Relaxed structures from a DFT study of these cases:
- an O vacancy with added H near the interface of Al2O3 on GaN(0001)
- an O vacancy near the interface of Al2O3 on GaN(0001)

They can include metastable forms and reference structures, such as a clean host or a free molecule. Learned potentials proposed many of the starting structures, and made any amorphous part.

A periodic cell (Al52Ga75H5N75O78, charge +1), relaxed in r2SCAN:
285
Lattice="11.4785 0 0 -0.4415 11.47 0 -0.3313 -0.3754 23.6772" pbc="T T T"
N 7.864 5.498 0.04
N 0.786 10.09 0.048
N 8.746 2.454 0.121
N 2.535 4.008 0.052
N 10.955 4.783 0.112
N 6.537 0.172 0.232
N 0.337 1.687 0.189
N 4.742 6.268 0.172
N 6.954 8.552 0.155
N 3.898 9.365 0.21
N 1.681 7.064 0.26
N 10.039 7.832 0.315
N 9.146 10.887 0.3
Ga 5.159 1.484 0.67
Ga 2.158 2.2 0.69
Ga 7.363 3.739 0.682
Ga 10.481 3.012 0.776
Ga 4.309 4.471 0.755
Ga 1.225 5.24 0.794
Ga 9.581 5.996 0.812
Ga 6.555 6.746 0.78
Ga 3.475 7.568 0.839
Ga 5.668 9.83 0.838
Ga 2.538 10.635 0.753
Ga 10.959 11.342 0.809
Ga 8.296 0.735 0.866
Ga 0.339 8.355 0.851
Ga 8.677 9.081 0.903
N 5.184 1.448 2.656
N 2.116 2.209 2.662
N 10.507 2.978 2.724
N 7.397 3.733 2.675
N 4.308 4.494 2.711
N 1.232 5.266 2.738
N 6.531 6.788 2.736
N 2.54 10.631 2.71
N 10.956 11.381 2.746
N 8.288 0.698 2.786
N 9.617 6.015 2.759
N 3.438 7.565 2.767
N 0.357 8.334 2.78
N 8.723 9.092 2.819
N 5.649 9.859 2.768
Ga 3.432 0.945 3.344
Ga 5.641 3.22 3.334
Ga 6.507 0.192 3.37
Ga 0.359 1.705 3.362
Ga 8.732 2.492 3.374
Ga 2.55 3.981 3.363
Ga 10.949 4.753 3.394
Ga 7.844 5.502 3.368
Ga 4.765 6.275 3.368
Ga 1.674 7.044 3.404
Ga 10.061 7.803 3.399
Ga 6.956 8.57 3.413
Ga 3.868 9.362 3.377
Ga 0.797 10.117 3.409
Ga 9.182 10.888 3.402
N 6.52 0.188 5.316
N 3.425 0.944 5.303
N 0.354 1.703 5.321
N 8.748 2.481 5.328
N 5.644 3.232 5.293
N 2.544 3.992 5.322
N 10.952 4.756 5.348
N 7.856 5.521 5.319
N 4.762 6.293 5.319
N 10.07 7.808 5.348
N 3.867 9.361 5.325
N 9.193 10.886 5.345
N 1.669 7.045 5.351
N 6.971 8.59 5.352
N 0.789 10.11 5.351
Ga 8.296 0.688 5.949
Ga 5.188 1.455 5.945
Ga 4.316 4.505 5.937
Ga -0.08 -0.076 5.991
Ga 2.11 2.213 5.98
Ga 10.516 2.973 5.986
Ga 7.407 3.742 5.951
Ga 1.231 5.266 6.001
Ga 9.619 6.025 5.977
Ga 6.534 6.796 5.954
Ga 3.437 7.571 5.961
Ga 0.351 8.325 5.994
Ga 8.754 9.096 5.97
Ga 5.636 9.873 5.953
Ga 2.549 10.636 5.978
N -0.06 -0.083 7.946
N 8.308 0.679 7.896
N 5.179 1.457 7.891
N 2.105 2.221 7.943
N 7.412 3.744 7.9
N 4.313 4.519 7.886
N 9.619 6.022 7.934
N 6.546 6.815 7.899
N 3.434 7.58 7.913
N 8.779 9.099 7.918
N 5.636 9.883 7.897
N 2.541 10.638 7.928
N 10.528 2.97 7.953
N 1.227 5.273 7.976
N 0.356 8.321 7.951
Ga 6.528 0.206 8.518
Ga 8.74 2.462 8.526
Ga 5.634 3.239 8.506
Ga 4.775 6.306 8.503
Ga 6.99 8.622 8.493
Ga 3.87 9.371 8.544
Ga 3.426 0.944 8.578
Ga 0.36 1.682 8.623
Ga 2.573 3.997 8.572
Ga 10.927 4.762 8.608
Ga 7.847 5.528 8.554
Ga 1.686 7.067 8.591
Ga 10.074 7.795 8.584
Ga 0.798 10.094 8.613
Ga 9.206 10.892 8.56
N 5.625 3.249 10.44
N 4.793 6.326 10.434
N 7.013 8.675 10.42
N 6.52 0.247 10.452
N 3.401 0.95 10.537
N 8.738 2.467 10.461
N 2.599 4.007 10.549
N 7.814 5.529 10.518
N 10.077 7.763 10.546
N 3.863 9.389 10.491
N 9.237 10.908 10.507
N 0.359 1.657 10.623
N 10.911 4.764 10.61
N 1.708 7.06 10.579
N 0.809 10.039 10.586
Ga 5.661 9.932 11.018
Ga 5.181 1.489 11.114
Ga 10.468 2.931 11.115
Ga 7.386 3.718 11.052
Ga 4.392 4.564 11.093
Ga 1.255 5.27 11.097
Ga 6.532 6.888 11.057
Ga 3.501 7.6 11.11
Ga 8.789 9.135 11.062
Ga 8.292 0.68 11.152
Ga 2.125 2.236 11.211
Ga 2.546 10.636 11.209
Ga -0.057 -0.166 11.28
Ga 9.528 6.028 11.261
Ga 0.346 8.26 11.25
H 8.335 0.629 12.685
O 6.626 7.472 12.802
O 5.403 10.058 12.837
O 7.287 3.314 12.867
O 3.918 7.492 12.908
O 9.116 9.047 12.908
O 4.962 1.651 12.954
O 10.357 2.972 13.046
O 4.797 4.677 12.956
O 1.195 5.193 12.971
O 1.802 2.534 13.069
O 8.971 6.164 13.11
O -0.221 10.803 13.1
O 2.578 10.93 13.09
O 0.2 7.945 13.194
Al 8.184 7.753 13.627
Al 5.585 3.166 13.744
Al 0.428 3.675 13.723
Al 5.328 8.44 13.761
Al 4.256 11.077 13.801
Al 8.695 2.856 13.856
Al 4.127 6.049 13.948
Al 10.601 9.318 14.01
Al 0.589 6.464 14.085
Al 1.613 -0.222 14.307
Al 2.678 2.48 14.622
O 10.967 5.09 14.638
O 8.605 1.298 14.743
O 7.051 8.69 14.846
Al 9.244 5.686 14.868
O 4.249 9.487 14.868
O 4.11 3.426 15.033
O 5.251 6.944 15.002
O 5.49 0.454 15.118
O 9.655 7.572 15.076
O 0.396 0.893 15.155
O 8.859 3.982 15.162
O 0.785 9.734 15.24
Al 10.136 0.562 15.345
O 2.946 0.846 15.279
O 6.6 2.94 15.253
O 9.514 10.281 15.254
O 1.218 3.329 15.381
Al 6.993 1.167 15.639
O 7.601 5.949 15.828
O 0.978 6.426 15.928
Al 2.732 6.308 16.033
Al 8.018 9.689 15.96
Al 6.593 7.385 16.122
Al 7.418 4.188 16.309
Al 0.004 4.93 16.386
Al 4.429 0.886 16.535
Al 4.219 9.263 16.543
O 7.244 11.1 16.593
Al 0.564 1.992 16.677
Al 4.32 3.909 16.742
O 10.259 1.524 16.816
O 2.673 8.165 16.802
Al 9.647 7.552 16.946
Al 0.967 9.234 16.875
O 10.008 5.805 16.988
O 8.038 8.306 17.081
O 6.116 1.447 17.265
O 5.365 8.112 17.324
O 3.771 2.368 17.405
O 5.89 4.487 17.374
O 3.161 5.194 17.362
O 10.845 8.777 17.429
O 3.931 10.749 17.446
O 0.088 3.61 17.551
O 8.516 3.842 17.765
H 2.876 8.033 17.751
Al 7.107 0.358 18.115
O 1.403 1.294 18.064
Al 9.487 2.438 18.074
O 1.565 9.818 18.475
Al 9.105 5.349 18.68
O 8.462 1.163 18.803
O 9.673 7.213 19.011
Al 5.084 7.66 19.038
Al 10.219 9.228 19.102
Al 1.493 -0.034 19.197
Al 3.431 2.352 19.15
Al 5.917 4.649 19.199
O 5.854 10.749 19.246
Al 2.888 5.337 19.307
O 4.628 5.996 19.345
O 1.586 6.649 19.309
O 3.667 8.718 19.325
O 8.649 10.092 19.336
Al 4.036 10.608 19.34
O -0.659 10.949 19.278
Al 0.314 3.455 19.395
O 2.165 3.658 19.383
O 10.559 2.171 19.488
O 10.678 4.929 19.543
O 3.366 0.58 19.592
Al 9.859 0.461 19.685
O 4.908 3.261 19.724
O 7.554 5.214 19.695
Al 1.863 8.429 19.722
Al -0.254 6.649 19.855
O 6.482 8.079 19.938
Al 7.087 9.676 19.877
O 0.074 8.488 20.108
O 1.554 -0.307 21.122
O 0.533 3.598 21.31
O 3.018 5.184 21.263
O 3.925 10.555 21.277
O 9.332 0.61 21.417
O 6.743 2.046 21.372
O 3.4 2.282 21.473
O 5.805 4.799 21.536
O 2.01 8.611 21.502
Al 5.286 2.946 21.6
O 8.949 3.845 21.585
O 10.781 6.328 21.593
O 7.219 9.757 21.64
Al 3.144 0.435 21.66
Al 7.607 5.138 21.656
O 8.015 6.928 21.73
O 4.806 7.642 21.728
Al 2.236 3.66 21.836
O 10.002 9.259 21.76
Al 0.434 9.591 21.797
Al 8.36 2.12 21.916
Al 10.6 4.509 21.898
Al 6.616 8.064 21.905
Al 4.458 5.898 21.994
Al 3.637 8.977 22.052
Al 9.615 7.526 22.176
Al 8.742 10.472 22.165
H -0.025 1.292 22.846
H 6.257 -0.231 22.889
H 1.347 6.723 22.918
N 3.093 0.512 23.624
N 5.259 2.87 23.642

A periodic cell (Al52Ga75H5N75O78, charge +3), relaxed in HSE06:
285
Lattice="11.4785 0 0 -0.4415 11.47 0 -0.3313 -0.3754 23.6772" pbc="T T T"
N 3.427 0.894 0.015
N 5.593 3.25 0.019
N 8.738 2.466 0.15
N 2.531 4.02 0.107
N 10.942 4.812 0.119
N 7.846 5.514 0.079
N 0.798 10.114 0.098
N 0.338 1.708 0.223
N 4.735 6.288 0.2
N 6.949 8.567 0.156
N 3.884 9.364 0.191
N 6.537 0.182 0.257
N 1.669 7.08 0.282
N 10.032 7.858 0.325
N 9.153 10.909 0.304
Ga 5.165 1.496 0.716
Ga 2.159 2.214 0.735
Ga 7.355 3.75 0.721
Ga 10.478 3.037 0.786
Ga 4.311 4.484 0.784
Ga 1.213 5.256 0.813
Ga 9.576 6.02 0.823
Ga 6.543 6.769 0.803
Ga 5.654 9.839 0.833
Ga 2.552 10.641 0.791
Ga 10.96 11.367 0.839
Ga 8.296 0.744 0.885
Ga 3.463 7.581 0.856
Ga 0.333 8.37 0.871
Ga 8.672 9.105 0.91
N 5.195 1.461 2.698
N 2.122 2.221 2.704
N 10.512 2.996 2.742
N 7.406 3.749 2.713
N 4.317 4.509 2.745
N 2.553 10.639 2.744
N 8.297 0.71 2.808
N 1.233 5.28 2.762
N 9.619 6.034 2.773
N 6.536 6.806 2.76
N 3.442 7.58 2.788
N 0.357 8.348 2.801
N 8.725 9.11 2.829
N 5.652 9.869 2.773
N 10.96 11.397 2.774
Ga 6.517 0.198 3.382
Ga 3.441 0.957 3.365
Ga 0.361 1.724 3.379
Ga 8.743 2.504 3.391
Ga 5.65 3.235 3.357
Ga 2.556 3.999 3.379
Ga 10.95 4.772 3.404
Ga 7.853 5.521 3.384
Ga 4.771 6.291 3.382
Ga 1.677 7.058 3.414
Ga 10.06 7.819 3.41
Ga 6.96 8.588 3.422
Ga 3.881 9.371 3.395
Ga 0.803 10.13 3.421
Ga 9.186 10.9 3.418
N 6.538 0.196 5.335
N 3.442 0.958 5.328
N 0.365 1.718 5.346
N 5.663 3.245 5.326
N 2.559 4.006 5.348
N 7.875 5.539 5.346
N 4.778 6.308 5.343
N 3.89 9.373 5.35
N 8.768 2.491 5.356
N 10.965 4.773 5.365
N 1.683 7.059 5.368
N 10.076 7.82 5.368
N 6.983 8.604 5.369
N 0.802 10.123 5.367
N 9.201 10.893 5.368
Ga 5.21 1.462 5.947
Ga 4.333 4.52 5.941
Ga -0.071 -0.065 5.988
Ga 8.31 0.699 5.96
Ga 2.124 2.224 5.98
Ga 10.535 2.996 5.997
Ga 7.432 3.759 5.957
Ga 1.243 5.281 6
Ga 9.64 6.038 5.996
Ga 6.552 6.814 5.961
Ga 3.451 7.585 5.962
Ga 0.359 8.337 5.989
Ga 8.761 9.104 5.985
Ga 5.66 9.886 5.968
Ga 2.565 10.646 5.969
N 8.325 0.691 7.921
N 5.21 1.462 7.907
N 7.45 3.761 7.919
N 4.342 4.533 7.908
N 6.571 6.83 7.919
N 3.454 7.596 7.929
N 8.785 9.101 7.949
N 5.671 9.899 7.928
N 2.566 10.648 7.926
N -0.052 -0.077 7.953
N 2.128 2.227 7.962
N 10.565 3 7.982
N 1.253 5.286 7.99
N 9.66 6.029 7.974
N 0.368 8.329 7.951
Ga 6.553 0.219 8.545
Ga 3.455 0.948 8.547
Ga 8.78 2.471 8.515
Ga 5.673 3.245 8.473
Ga 2.592 4.011 8.547
Ga 4.801 6.327 8.487
Ga 7.003 8.625 8.529
Ga 3.901 9.391 8.519
Ga 0.373 1.684 8.604
Ga 10.977 4.784 8.649
Ga 7.88 5.551 8.553
Ga 1.697 7.081 8.572
Ga 10.094 7.812 8.597
Ga 0.819 10.1 8.575
Ga 9.216 10.894 8.561
N 5.686 3.25 10.422
N 4.811 6.351 10.447
N 6.533 0.269 10.524
N 3.438 0.948 10.534
N 8.805 2.475 10.455
N 2.645 4.001 10.547
N 7.856 5.554 10.53
N 7.003 8.663 10.486
N 3.905 9.411 10.481
N 0.849 10.039 10.54
N 9.234 10.898 10.518
N 0.374 1.639 10.623
N 1.731 7.079 10.572
N 10.098 7.785 10.569
N 11.015 4.793 10.743
Ga 7.462 3.73 10.969
Ga 4.444 4.564 10.998
Ga 3.513 7.624 11.013
Ga 5.181 1.525 11.088
Ga 2.134 2.227 11.102
Ga 10.524 2.947 11.131
Ga 6.548 6.873 11.096
Ga 8.784 9.128 11.084
Ga 5.673 9.948 11.057
Ga 2.571 10.63 11.148
Ga 8.338 0.702 11.168
Ga 1.39 5.294 11.177
Ga 0.365 8.281 11.245
Ga -0.488 11.256 11.229
Ga 9.574 6.055 11.3
H 8.363 0.661 12.717
O 7.394 3.291 12.798
O 4.928 4.736 12.848
O 6.503 7.356 12.917
O 3.845 7.682 12.934
O 8.961 9.001 12.932
O 5.388 10.029 12.913
O 4.764 2.022 12.965
O 1.929 2.383 13.027
O -0.199 10.565 12.992
O 10.368 2.745 13.059
O 2.079 5.545 13.064
O 8.921 6.16 13.107
O 2.607 10.82 13.072
O 0.237 7.87 13.184
H 3.09 8.077 13.384
Al 5.81 3.354 13.599
Al 8.11 7.659 13.697
Al 5.367 8.446 13.778
Al 8.751 2.873 13.855
Al 3.657 5.311 13.914
Al 0.42 2.586 13.955
Al 0.783 6.37 13.97
Al 10.497 9.196 13.993
Al 4.167 10.792 13.982
Al 3.343 2.15 14.082
Al 1.116 11.143 14.194
O -0.377 5.114 14.27
O 0.269 0.953 14.664
O 8.592 1.39 14.843
Al 9.49 5.706 14.794
O 3.833 3.7 14.897
O 5.442 0.483 15.001
O 9.544 7.713 15.024
O 6.879 8.552 14.975
O 4.264 9.303 15.005
O 8.82 4.079 15.09
O 2.987 0.772 15.159
O 6.494 3.024 15.216
O 4.09 6.328 15.245
O 9.487 10.324 15.195
Al 10.129 0.581 15.327
O 0.761 9.801 15.286
O 0.962 3.268 15.478
Al 6.946 1.184 15.594
O 1.3 6.192 15.686
O 7.466 6.016 15.899
Al 8.031 9.669 15.902
Al 0.161 4.811 16.12
Al 7.403 4.268 16.302
Al 2.832 6.506 16.432
Al 4.443 0.846 16.54
O 10.219 5.829 16.516
Al 6.743 7.467 16.462
O 7.201 11.063 16.496
Al 4.275 3.993 16.682
Al 4.052 9.141 16.733
O 10.491 1.528 16.774
Al 0.684 2.211 16.91
O 2.54 8.196 16.887
Al 1.024 9.218 16.892
Al 9.694 7.457 16.968
O 8.117 8.386 17.139
O 6.122 1.41 17.2
O 3.793 2.387 17.26
O 5.864 4.456 17.389
O 5.29 7.968 17.37
O 10.854 8.761 17.389
O 3.13 5.143 17.505
O 3.947 10.745 17.457
O 0.094 3.744 17.659
O 8.59 3.897 17.718
Al 7.144 0.331 18.046
Al 9.594 2.479 17.981
O 1.578 1.42 18.179
O 1.517 9.888 18.501
O 8.539 1.168 18.62
O 9.641 6.893 18.771
Al 8.995 5.202 18.912
Al 3.334 2.333 19.008
Al 10.359 9.446 18.993
Al 5.818 4.599 19.222
Al 5.019 7.655 19.171
O 5.923 10.758 19.229
O -0.609 11.117 19.238
Al 1.577 0.015 19.277
O 1.551 6.606 19.346
O 8.727 10.116 19.32
Al 2.86 5.304 19.407
O 4.594 5.986 19.427
O 3.685 8.802 19.388
Al 4.093 10.641 19.417
O 10.561 2.202 19.458
Al 0.301 3.495 19.509
O 2.135 3.637 19.465
O 3.417 0.6 19.608
Al 1.839 8.421 19.634
Al 9.849 0.534 19.678
O 4.799 3.23 19.707
O 10.59 4.854 19.729
O 7.447 5.111 19.772
Al -0.303 6.626 19.813
O 6.505 8.09 19.91
Al 7.159 9.669 19.862
O -0.018 8.441 19.959
O 1.57 -0.257 21.164
O 2.984 5.181 21.325
O 3.942 10.592 21.33
O 9.294 0.64 21.391
O 6.712 2.065 21.377
O 0.521 3.581 21.386
O 1.952 8.653 21.436
O 3.411 2.279 21.598
Al 5.233 2.929 21.631
O 8.911 3.856 21.632
O 5.747 4.765 21.591
O 10.769 6.381 21.581
O 7.288 9.736 21.619
Al 3.167 0.464 21.746
Al 7.548 5.117 21.747
O 8.017 6.918 21.725
O 4.8 7.647 21.696
O 10.07 9.303 21.783
Al 2.231 3.643 21.895
Al 10.575 4.545 21.888
Al 6.627 8.07 21.911
Al 0.459 9.649 21.872
Al 8.316 2.14 21.954
Al 4.436 5.898 22.026
Al 3.599 8.982 22.023
Al 9.618 7.56 22.189
Al 8.778 10.498 22.169
H 6.245 -0.205 22.916
H -0.007 1.322 22.881
H 1.328 6.731 22.941

A periodic cell (Al52Ga75H5N75O78, charge +3), relaxed in HSE06:
285
Lattice="11.4785 0 0 -0.4415 11.47 0 -0.3313 -0.3754 23.6772" pbc="T T T"
N 3.428 0.891 0.011
N 5.594 3.248 0.018
N 8.739 2.464 0.148
N 2.534 4.019 0.108
N 10.944 4.81 0.116
N 7.847 5.512 0.08
N 0.8 10.112 0.097
N 0.339 1.707 0.22
N 4.735 6.286 0.202
N 6.95 8.565 0.154
N 3.884 9.36 0.19
N 6.537 0.18 0.254
N 1.669 7.079 0.281
N 10.033 7.856 0.324
N 9.155 10.907 0.302
Ga 5.165 1.494 0.713
Ga 2.16 2.212 0.732
Ga 7.356 3.747 0.72
Ga 10.478 3.037 0.784
Ga 4.312 4.482 0.785
Ga 1.213 5.254 0.811
Ga 9.578 6.018 0.821
Ga 6.543 6.767 0.803
Ga 5.654 9.837 0.831
Ga 2.553 10.639 0.788
Ga 10.961 11.367 0.837
Ga 8.297 0.741 0.881
Ga 3.462 7.579 0.856
Ga 0.333 8.369 0.871
Ga 8.672 9.104 0.907
N 5.19 1.462 2.695
N 2.117 2.223 2.7
N 10.507 2.998 2.74
N 7.402 3.75 2.711
N 4.312 4.51 2.745
N 2.548 10.641 2.741
N 8.292 0.712 2.805
N 1.228 5.282 2.761
N 9.615 6.035 2.772
N 6.532 6.807 2.759
N 3.437 7.581 2.788
N 0.351 8.35 2.801
N 8.72 9.112 2.828
N 5.647 9.871 2.771
N 10.954 11.399 2.772
Ga 6.512 0.2 3.379
Ga 3.436 0.96 3.361
Ga 0.355 1.726 3.377
Ga 8.738 2.506 3.389
Ga 5.646 3.237 3.356
Ga 2.55 4 3.376
Ga 10.944 4.773 3.403
Ga 7.848 5.523 3.383
Ga 4.766 6.292 3.381
Ga 1.671 7.06 3.412
Ga 10.053 7.82 3.408
Ga 6.956 8.589 3.42
Ga 3.876 9.374 3.392
Ga 0.797 10.133 3.417
Ga 9.18 10.902 3.417
N 6.529 0.202 5.332
N 3.431 0.964 5.323
N 0.353 1.724 5.344
N 5.654 3.249 5.323
N 2.549 4.01 5.345
N 7.865 5.543 5.344
N 4.77 6.312 5.342
N 3.88 9.378 5.348
N 8.757 2.496 5.353
N 10.952 4.776 5.364
N 1.672 7.064 5.367
N 10.062 7.824 5.366
N 6.973 8.608 5.367
N 0.79 10.131 5.363
N 9.189 10.899 5.367
Ga 5.199 1.467 5.942
Ga 4.323 4.522 5.936
Ga -0.084 -0.057 5.987
Ga 8.299 0.707 5.961
Ga 2.112 2.229 5.977
Ga 10.522 3 5.999
Ga 7.422 3.763 5.956
Ga 1.23 5.283 5.994
Ga 9.628 6.042 5.997
Ga 6.543 6.818 5.96
Ga 3.441 7.589 5.956
Ga 0.345 8.344 5.98
Ga 8.749 9.111 5.985
Ga 5.651 9.892 5.962
Ga 2.553 10.654 5.963
N 8.31 0.705 7.923
N 5.193 1.469 7.899
N 7.434 3.77 7.916
N 4.326 4.537 7.903
N 6.558 6.837 7.92
N 3.441 7.603 7.928
N 0.346 8.34 7.939
N 8.766 9.111 7.949
N 5.659 9.908 7.923
N 2.548 10.658 7.921
N -0.071 -0.065 7.952
N 2.109 2.235 7.958
N 10.544 3.006 7.986
N 1.234 5.291 7.983
N 9.641 6.035 7.976
Ga 6.537 0.231 8.54
Ga 3.44 0.96 8.546
Ga 8.759 2.485 8.533
Ga 5.66 3.25 8.47
Ga 2.575 4.017 8.54
Ga 4.79 6.328 8.476
Ga 1.672 7.09 8.546
Ga 6.986 8.634 8.53
Ga 3.888 9.406 8.5
Ga 0.355 1.695 8.609
Ga 10.958 4.788 8.648
Ga 7.862 5.554 8.563
Ga 10.074 7.821 8.593
Ga 0.799 10.111 8.565
Ga 9.197 10.906 8.562
N 5.668 3.254 10.411
N 4.794 6.356 10.445
N 6.513 0.282 10.512
N 3.42 0.96 10.528
N 8.775 2.497 10.476
N 2.621 4.013 10.538
N 7.831 5.563 10.541
N 1.705 7.098 10.543
N 6.979 8.677 10.492
N 3.889 9.424 10.469
N 0.823 10.051 10.526
N 9.21 10.912 10.521
N 0.353 1.653 10.63
N 10.075 7.796 10.565
N 10.996 4.801 10.74
Ga 3.489 7.639 10.922
Ga 7.422 3.742 11.023
Ga 4.425 4.552 10.986
Ga 5.167 1.536 11.101
Ga 2.117 2.24 11.109
Ga 6.532 6.889 11.103
Ga 8.764 9.14 11.087
Ga 5.652 9.972 11.054
Ga 2.545 10.642 11.127
Ga 8.31 0.717 11.173
Ga 10.498 2.957 11.155
Ga 1.368 5.314 11.154
Ga 0.341 8.298 11.235
Ga -0.51 11.27 11.225
Ga 9.557 6.061 11.291
H 8.306 0.669 12.72
O 7.308 3.335 12.846
O 4.893 4.782 12.829
O 4.758 2.001 12.945
O 6.492 7.386 12.936
O 3.864 7.635 12.946
O 8.945 9.002 12.934
O 5.336 10.082 12.906
O 1.927 2.412 13.033
O 2.085 5.652 13.009
O -0.227 10.57 12.986
O 2.571 10.757 13.035
O 10.335 2.744 13.075
O 8.926 6.157 13.107
O 0.216 7.884 13.174
H 3.142 8.137 13.354
Al 3.752 5.815 13.644
Al 5.694 3.382 13.73
Al 8.12 7.651 13.708
Al 5.43 8.552 13.803
Al 8.684 2.878 13.881
Al 0.409 2.611 13.957
Al 0.783 6.392 13.961
Al 10.487 9.194 13.986
Al 4.101 10.867 14.011
Al 3.351 2.156 14.075
O -0.336 5.096 14.244
Al 1.111 11.12 14.168
O 0.305 0.96 14.661
O 8.631 1.361 14.834
Al 9.532 5.698 14.776
O 4.106 3.529 14.921
O 5.502 0.476 15.021
O 9.552 7.708 15.016
O 6.9 8.581 14.991
O 4.256 9.325 14.994
O 3.068 0.683 15.072
O 8.881 4.084 15.106
O 6.638 2.99 15.236
O 4.121 6.342 15.232
O 9.514 10.32 15.203
Al 10.164 0.58 15.319
O 0.772 9.788 15.276
O 1.01 3.263 15.483
Al 7 1.177 15.614
O 1.316 6.203 15.669
O 7.474 6.016 15.897
Al 8.066 9.675 15.929
Al 0.198 4.809 16.113
Al 7.454 4.264 16.313
Al 2.857 6.478 16.412
O 10.262 5.835 16.491
Al 6.76 7.467 16.466
O 7.244 11.065 16.53
Al 4.508 0.842 16.551
Al 4.321 3.94 16.673
Al 4.06 9.136 16.727
O 10.515 1.526 16.772
Al 0.703 2.211 16.916
O 2.558 8.175 16.88
Al 1.039 9.199 16.88
Al 9.713 7.442 16.966
O 8.139 8.374 17.146
O 6.154 1.407 17.223
O 3.802 2.347 17.278
O 5.898 4.432 17.391
O 5.306 7.971 17.365
O 10.867 8.751 17.384
O 3.159 5.109 17.474
O 3.97 10.737 17.461
O 0.109 3.744 17.659
O 8.625 3.901 17.732
Al 9.627 2.479 17.985
Al 7.173 0.333 18.072
O 1.589 1.408 18.181
O 1.53 9.875 18.491
O 8.565 1.178 18.636
O 9.659 6.872 18.764
Al 9.007 5.191 18.936
Al 3.345 2.318 19.017
Al 10.372 9.438 18.986
Al 5.831 4.589 19.214
Al 5.03 7.649 19.165
O 5.94 10.755 19.243
O -0.595 11.107 19.236
Al 1.59 0.001 19.272
O 1.567 6.593 19.335
O 8.74 10.109 19.316
Al 2.879 5.291 19.392
O 4.606 5.977 19.408
O 3.697 8.794 19.389
Al 4.11 10.632 19.419
O 10.592 2.195 19.461
Al 0.321 3.491 19.513
O 2.149 3.63 19.458
O 3.427 0.586 19.617
Al 1.851 8.411 19.627
Al 9.872 0.532 19.684
O 4.809 3.226 19.709
O 10.605 4.844 19.743
O 7.454 5.104 19.78
Al -0.286 6.617 19.811
O 6.515 8.08 19.908
Al 7.174 9.657 19.861
O -0.006 8.43 19.951
O 1.578 -0.268 21.162
O 2.997 5.175 21.317
O 3.954 10.583 21.334
O 9.306 0.636 21.393
O 6.718 2.061 21.377
O 0.535 3.578 21.389
O 1.959 8.643 21.432
O 3.416 2.274 21.593
Al 5.239 2.926 21.63
O 8.918 3.852 21.631
O 5.752 4.762 21.595
O 10.779 6.38 21.58
O 7.301 9.726 21.618
Al 3.175 0.457 21.741
O 8.025 6.912 21.725
O 4.807 7.639 21.694
Al 7.552 5.112 21.751
O 10.08 9.297 21.779
Al 2.242 3.641 21.897
Al 10.585 4.541 21.884
Al 6.633 8.063 21.91
Al 0.467 9.642 21.87
Al 8.322 2.136 21.952
Al 4.441 5.893 22.028
Al 3.605 8.973 22.02
Al 9.625 7.557 22.187
Al 8.787 10.493 22.167
H 6.244 -0.208 22.913
H -0.008 1.322 22.878
H 1.327 6.731 22.941
